* In-doped monoclinic ZrO₂ (P21/c) with In on 6.25% of cation sites and charge-compensating vacancies on 1.56% of O sites, stress-free, one quasi-random Zr30In2O63 cell: GGA-PBEsol (remark: not checked against measurements) smallest of the three pseudocubic lattice parameters 5.140 Å, intermediate edge length of the pseudocubic cell 5.208 Å, largest of the three pseudocubic cell lengths 5.308 Å
* HfSiO₄ in I4₁/amd, vacancy-N pair (V_O–N_O), charge 0, spin 1/2, about Cs symmetry, nucleus: Hf with 7 O at 2.04 to 2.23 Å, 3.71 Å from the atom with the most spin: DD-PBE0 on HSE06 geometries (remark: this charge is never the stable one) N↑ − N↓ in the atom's Voronoi cell 0.112 electrons
* amorphous InGaZnO4, O atom (bonded to 1 In, 1 Ga and 1 Zn; 2.84 Å from the defect) at an O vacancy (charge 0; the missing O was bonded to 1 Ga and 2 Zn; nearest metals Zn at 1.6 Å, Ga at 1.7 Å, Zn at 1.8 Å, Zn at 2.7 Å and Zn at 3.3 Å): r²SCAN (remark: such values missed their lab check; a learned potential made the glass) ¹⁷O quadrupole coupling C_Q (eQV_zz/h) 3.10 MHz, asymmetry parameter of the nuclear quadrupole interaction 0.56
* pristine RuAl(110), C atom (bonded to 3 H and C) of intact adsorbed acetylacetone (enol), coverage 1.00 per nm²: PBEsol ΔSCF on r²SCAN+rVV10 geometries (remark: not checked against measurements) core-level C 1s binding-energy shift (relative to C bonded to 3 H and C in gaseous Hacac, 1.49 Å from its heavy neighbour, after adding the adsorbate-free surface's work function) -1.58 eV
* RuSi in Pm3̄m, substitutional H (H_Ru) in the off-centre configuration: RPBE + defect scattering theory (remark: not checked against measurements) residual resistivity increase per at.% of defects, dilute limit 3.87 μΩ cm per at.%
* gas-phase reaction P(OEt)3 + NH3 → P(NH2)(OEt)2 + EtOH: ωB97M(2)//PBE0-D3(BJ) (remark: not checked against measurements) molar enthalpy of reaction, Δ_rH_m, at 298 K 40.5 kJ mol⁻¹
* gaseous GeCl4, name: germanium tetrachloride: binary-encounter-Bethe (BEB) theory on Hartree-Fock orbitals with an ωB97M-V threshold (remark: not checked against measurements) Maxwell-averaged electron ionisation rate coefficient ⟨σv⟩ at Te = 2 eV 1.8e-16 m³/s, Maxwell-averaged electron ionisation rate coefficient ⟨σv⟩ at Te = 3 eV 2e-15 m³/s, Maxwell-averaged electron ionisation rate coefficient ⟨σv⟩ at Te = 5 eV 1.6e-14 m³/s, Maxwell-averaged electron ionisation rate coefficient ⟨σv⟩ at Te = 10 eV 9.5e-14 m³/s
* Al in Fm3̄m, A-type step on the (111) surface, unreconstructed, one layer high, from the vicinal (223) surface with terraces 11.5 Å wide, mean over the Al atoms with 9 neighbours within 3.41 Å: GGA-PBEsol outward displacement from the bulk position normal to the vicinal surface 0.02 Å, mean bond-length relaxation (d − d_bulk)/d_bulk -0.4 %
* amorphous In-Zn oxide (In:Zn = 1:3), Zn atom (bonded to 4 O; 2.44 Å from the defect) at interstitial H (charge -1; as a hydroxyl; nearest metals Zn at 2.2 Å, Zn at 2.4 Å, Zn at 2.4 Å, Zn at 2.4 Å and Zn at 2.4 Å): LAK on r²SCAN geometries (remark: such values missed their lab check; a learned potential made the glass; it may ionize in a larger cell; metals trap two of the electrons, and in HSE06 such forms are almost never as stable as charge +1; the sign means little, as η is near 1) C_Q(⁶⁷Zn) -23.4 MHz
* the aqueous oxidation of the Si-H bond of SiH(GeH3)2-H (a cluster model of SiGe) by H2O2, 3 further explicit waters, etchant at 1 mol/L, multistep oxidation: PBE0-D3(BJ)/SMD//B3LYP-D4 (remark: this method missed its lab check) overall free-energy barrier ΔG‡ (25 °C, largest climb from the reactants or any earlier minimum) 131.4 kJ mol⁻¹, decadic logarithm of the Eyring–Polanyi rate per bond in s⁻¹ at 25 °C with etchant at 1 mol dm⁻³ -10.2
* bilayer of a-Al₂O₃ on top of a-InGaZn₄O₇, Ga atom (bonded to 4 O at 1.83 to 1.88 Å; 3.0 Å into the amorphous InGaZn4O7 from the interface) in a stack: PBEsol ΔSCF on HSE06 geometries (remark: atoms' shifts narrowly missed their lab check; one small model of the interface) EB − ⟨EB⟩ for Ga 2p (average taken inside the amorphous InGaZn₄O₇) 0.13 eV, initial-state component of the gallium 2p chemical shift from the mean peak position inside the amorphous InGaZn₄O₇ 0.13 eV, core-hole screening contribution to the Ga 2p shift with respect to the average line in the interior of the amorphous InGaZn₄O₇ 0.00 eV
* the reaction SiCl3N(CH3)2* → N(CH3)2* + SiCl3* on Si-terminated MnP-type RhSi(011) (axes b < a < c): RPBE//rev-vdW-DF2 (remark: not checked against measurements) reaction energy E_rxn, non-interacting separate adsorbates -0.72 eV
* hydroxylated α-cristobalite SiO₂(101) with 4.9 single silanols per nm², reaction O-Hf(MeCp)2(OMe)* → O-HfH(MeCp)2* + H2C=O (β-hydride elimination; following O-H* + Hf(MeCp)2Me(OMe) → O-Hf(MeCp)2(OMe)* + CH4; the grafted Hf is bonded to one O of the surface), 1.63 nm² cell: HSE06-D3(BJ)//r²SCAN+rVV10 (remark: not checked against measurements; a lower path may exist) activation barrier 2.76 eV, activation energy of the reverse reaction starting from the adsorbed products 0.48 eV
* gas-phase reaction Zr(N(CH3)2)4 + cyclo[CH2SiH2CH2SiH2] → Zr(CH2SiH2CH2SiH2N(CH3)2)(N(CH3)2)3, second reactant: a molecular model of a carbosilane ring of two Si; surface modeled: a low-k organosilicate: ωB97X-D3(BJ) (remark: another of the model's groups binds in the highest saddle, which may lie too low) Δ‡S at 298 K and 1 bar (singlet PES, referenced to separated reactants) -229.5 J/(mol K), zero-point energy correction to the activation enthalpy from separated reactants (singlet pathway) 14.8 kJ mol⁻¹
* N on O's site in a stack of monoclinic HfO2(010) between Pt(111) electrodes, 1.3 Å from the electrode's outer plane at interface 1, at a site bonded to 2 Hf + 1 Pt, 9.4×10¹³ per cm²: GGA-PBEsol (remark: one site in one model; the defect moves or rebonds away from this site) number of electrons transferred from the defect to the electrode (Bader) -0.04, qB(N), the net Bader charge -0.94 e
* Ge dangling-bond site (backing atoms Ge, Ge, O) with incorporated fluorine in the vicinity of the interface of HfO₂ with (001)-oriented Ge, 0.3 Å into the Ge from interface 2, the lower (001) face of Ge against HfO2: HSE (remark: one site in one model; shallow levels aren't counted; a lower structure may be missing) charge state of lowest formation energy over the whole Ge band gap 0.00 e
* intermediate in the gas-phase oxidative addition of N₂H₄ to MoCl₄ to give Mo(NH₂)₂Cl₄, triplet, with both the old and the new bonds: r²SCAN-D4//ωB97X-D3(BJ) (remark: not checked against measurements) 298 K enthalpy referenced to the isolated reactants -101.6 kJ mol⁻¹
* amorphous In-Zn-O with In:Zn = 1:1, Zn atom (bonded to 4 O at 1.95 to 2.27 Å), defect-free, quenched sample 4: LAK on r²SCAN geometries (remark: such values missed their lab check; a learned potential made the glass) C_Q(⁶⁷Zn) 27.7 MHz
* CF₂ on H-covered Ru(0001) (θ_H = 1 ML, fcc hollows), coverage 0.99 per nm², intact: r²SCAN+rVV10 (remark: not checked against measurements; at best metastable, as a reacted form is lower in r2SCAN+rVV10; a bond of the surface opens) E_slab+ads − E_slab − E_ads,free -1.67 eV
* gas-phase dissociative electron attachment e⁻ + AsCl2(SMe) → AsCl(SMe)⁻ + Cl: r²SCAN-D4//ωB97X-D3(BJ) (remark: not checked against measurements) Eth (thermochemical, 0 K) 1.45 eV
* gas-phase ion-pair formation e⁻ + GaH3(SMe2) → GaH2(SMe2)⁺ + H⁻ + e⁻: CCSD(T)//ωB97X-D3(BJ) (remark: not checked against measurements) Eth (thermochemical, 0 K) 8.34 eV
* am-In₂O₃, O atom (bonded to 5 In; to 4 In without the defect; 3.39 Å from the defect) at an O vacancy (charge +2; the missing O was bonded to 4 In; nearest metals In at 1.9 Å, In at 2.3 Å, In at 2.6 Å, In at 2.8 Å and In at 3.0 Å): HSE06 on r²SCAN geometries (remark: such values missed their lab check; a learned potential made the glass) ¹⁷O quadrupole coupling C_Q (eQV_zz/h) -1.76 MHz
* the reaction COH* → OH* + C* on Mo(111): harmonic transition-state theory on r²SCAN+rVV10//rev-vdW-DF2 (remark: the same calculation in rev-vdW-DF2 missed its lab check on barriers) log10 of the forward rate constant in s⁻¹ at 200 °C 9.5, log10 of the forward rate constant in s⁻¹ at 300 °C 10.1, log10 of the forward rate constant in s⁻¹ at 400 °C 10.6, log₁₀(k_−1/s⁻¹), reverse step, per site with θ = 1 for each reacting adsorbate, T = 300 °C -2.3
* rutile GeO2 in P42/mnm, N on O's site next to a vacancy of O, charge -1, atom: N with 3 Ge at 1.80 to 1.85 Å, part of the defect: r²SCAN ΔSCF (remark: such values missed their lab check) N 1s core-level binding energy shift relative to substitutional N on the O site in charge state -1 0.37 eV, N 1s BE shift due to initial-state effects, relative to the N-on-O defect at q = -1 0.55 eV, core-hole screening contribution to the N 1s binding-energy shift with respect to substitutional N_O with charge -1 -0.18 eV